When a neutral Ca vacancy in C15 CaPd2 in Fd-3m (24-atom cell) is calculated with PBEsol, the mean outward shift of the defect site's first shell of neighbours is -0.060 Å and the largest shift of a host atom is 0.402 Å.
When a neutral Sb-on-P antisite in In2PSb in R3m, rhombohedral (28-site supercell) is calculated with PBEsol, the mean outward shift of the defect site's first shell of neighbours is 0.203 Å and the largest shift of a host atom is 0.233 Å.
When a neutral Te-on-Mo antisite (next to 6 Se) in MoSeTe in P-6m2, hexagonal (24-site supercell) is calculated with rev-vdW-DF2, the mean outward shift of the defect site's first shell of neighbours is 0.152 Å and the largest shift of a host atom is 0.189 Å.
When a neutral Ru vacancy defect (14-fold site) in Ru3Rh2NiAl6 in C2/m, monoclinic (24-site supercell) is calculated with PBE, the mean outward shift of the defect site's first shell of neighbours is -0.017 Å and the largest shift of a host atom is 0.059 Å.
We ran PBEsol on a neutral C vacancy (2-fold site) in rhombohedral B4C in R-3m (30-atom cell) and found that its mean outward shift of the defect site's first shell of neighbours is 0.249 Å and its largest shift of a host atom is 0.249 Å.
We ran PBEsol on a neutral Zr vacancy in HfZrO4 in P-4m2 (24-atom cell) and found that its mean outward shift of the defect site's first shell of neighbours is 0.057 Å and its largest shift of a host atom is 0.290 Å.
We ran PBEsol on a neutral Ni-on-Fe antisite in Fe2CoPdNi4 in Pmmm (32-atom cell) and found that its mean outward shift of the defect site's first shell of neighbours is -0.002 Å and its largest shift of a host atom is 0.015 Å.
We ran PBEsol on a neutral Ge vacancy defect (site 4 of 6) in Sn5SiGe6 in P3m1, trigonal (36-site supercell) and found that its mean outward shift of the defect site's first shell of neighbours is -0.512 Å and its largest shift of a host atom is 0.715 Å.
When a neutral Ga vacancy (site 1 of 4) in In2Ga4AlP7 in Imm2 (28-atom cell) is calculated with PBEsol, the mean outward shift of the defect site's first shell of neighbours is -0.135 Å and the largest shift of a host atom is 0.165 Å.
We ran rev-vdW-DF2 on a neutral Se vacancy defect (next to 3 W) in NbWSe4 in P-6m2, hexagonal (24-site supercell) and found that its mean outward shift of the defect site's first shell of neighbours is -0.066 Å and its largest shift of a host atom is 0.082 Å.
We ran PBE on a neutral Sn vacancy in Mg2SnGeO6 in R3 (40-atom cell) and found that its mean outward shift of the defect site's first shell of neighbours is 0.203 Å and its largest shift of a host atom is 0.414 Å.
When a neutral N vacancy defect (next to 3 Ge and 1 Mg) in magnesium germanium nitride in P3m1, trigonal (36-site supercell) is calculated with PBEsol, the mean outward shift of the defect site's first shell of neighbours is -0.011 Å and the largest shift of a host atom is 0.057 Å.
When a neutral Al-on-Ru antisite in RuCoAl2 in P4/mmm, tetragonal (32-site supercell) is calculated with r2SCAN, the mean outward shift of the defect site's first shell of neighbours is 0.107 Å and the largest shift of a host atom is 0.115 Å.
When a neutral C vacancy defect in zinc-blende hafnium(IV) carbide (32-site supercell) is calculated with PBEsol, the mean outward shift of the defect site's first shell of neighbours is -0.022 Å and the largest shift of a host atom is 0.043 Å.
When a neutral Sb vacancy defect in Al8P4Sb3As in R3m, rhombohedral (32-site supercell) is calculated with PBEsol, the mean outward shift of the defect site's first shell of neighbours is -0.264 Å and the largest shift of a host atom is 0.714 Å.
We ran PBE+D3(BJ) on a neutral W vacancy defect (site 1 of 2) in WMoS3Se in P3m1, trigonal (36-site supercell) and found that its mean outward shift of the defect site's first shell of neighbours is 0.031 Å and its largest shift of a host atom is 0.080 Å.
When a neutral Tc vacancy in ThTc2Si2 in I4/mmm (under +1.6% of biaxial strain in the (001) plane (on the ordered crystal's own axes), 25-atom cell) is calculated with PBEsol, the mean outward shift of the defect site's first shell of neighbours is -0.072 Å and the largest shift of a host atom is 0.076 Å.
When a neutral Al vacancy defect (site 3 of 3) in GaAl3O6 in R3, rhombohedral (40-site supercell) is calculated with LDA, the mean outward shift of the defect site's first shell of neighbours is 0.169 Å and the largest shift of a host atom is 0.212 Å.
When a neutral Cl vacancy defect in β-zirconium chloronitride (24-site supercell) is calculated with PBE+D3(BJ), the mean outward shift of the defect site's first shell of neighbours is -0.006 Å and the largest shift of a host atom is 0.104 Å.
We ran PBE on a neutral N vacancy defect (site 2 of 2) in Sc2AlN3 in Immm, orthorhombic (30-site supercell) and found that its mean outward shift of the defect site's first shell of neighbours is 0.071 Å and its largest shift of a host atom is 0.129 Å.
We ran PBEsol on a neutral Zr vacancy in HfZr2CN2 in P-3m1 (24-atom cell) and found that its mean outward shift of the defect site's first shell of neighbours is 0.089 Å and its largest shift of a host atom is 0.109 Å.
We ran PBE on a neutral Sn-on-Ge antisite (site 1 of 2) in SnGeSiN4 in Pm, monoclinic (28-site supercell) and found that its mean outward shift of the defect site's first shell of neighbours is 0.128 Å and its largest shift of a host atom is 0.225 Å.
We ran PBE on a neutral Sb vacancy defect (site 2 of 2) in Ga2SbAs in Pmm2, orthorhombic (24-site supercell) and found that its mean outward shift of the defect site's first shell of neighbours is -0.210 Å and its largest shift of a host atom is 0.716 Å.
When a neutral Sc-on-Al antisite in Sc2InAlN4 in Cm, monoclinic (32-site supercell) is calculated with PBE, the mean outward shift of the defect site's first shell of neighbours is 0.080 Å and the largest shift of a host atom is 0.097 Å.
We ran rev-vdW-DF2 on a neutral vanadium vacancy defect in MoVTe4 in P-6m2, hexagonal (24-site supercell) and found that its mean outward shift of the defect site's first shell of neighbours is 0.030 Å and its largest shift of a host atom is 0.050 Å.
When a neutral Ti vacancy defect in rutile (titanium(IV) oxide) (biaxially strained by -1% in the (001) plane, cell of 48 atoms) is calculated with PBEsol, the mean outward shift of the defect site's first shell of neighbours is 0.169 Å and the largest shift of a host atom is 0.400 Å.
We ran PBEsol on a neutral Br vacancy defect in Zn2PBr in R3m, rhombohedral (28-site supercell) and found that its mean outward shift of the defect site's first shell of neighbours is -0.625 Å and its largest shift of a host atom is 1.462 Å.
We ran PBE on a neutral F vacancy defect (3-fold site) in LiCoF4 in P2_1/c, monoclinic (36-site supercell) (remark: not the ground state) and found that its mean outward shift of the defect site's first shell of neighbours is 0.173 Å and its largest shift of a host atom is 0.514 Å.
We ran PBE on a neutral F vacancy (next to 6 F and 3 Lu) in LuF3 in P-3c1 (24-atom cell) and found that its mean outward shift of the defect site's first shell of neighbours is -0.368 Å and its largest shift of a host atom is 0.520 Å.
We ran PBEsol on a neutral O vacancy defect (site 2 of 6) in Mg5ZnO6 in Cm, monoclinic (36-site supercell) and found that its mean outward shift of the defect site's first shell of neighbours is 0.024 Å and its largest shift of a host atom is 0.083 Å.
When a neutral As vacancy defect (site 1 of 2) in Al3SbAs2 in P3m1, trigonal (24-site supercell) is calculated with PBEsol, the mean outward shift of the defect site's first shell of neighbours is -0.373 Å and the largest shift of a host atom is 1.065 Å.
We ran PBEsol on a neutral N-on-Al antisite (next to 4 P) in Ga3Al2NP4 in Cm, monoclinic (30-site supercell) and found that its mean outward shift of the defect site's first shell of neighbours is -0.257 Å and its largest shift of a host atom is 0.365 Å.